Computed values

IrMgY [Pnma] by r²SCAN -> net magnetization 0.00 Bohr magnetons per atom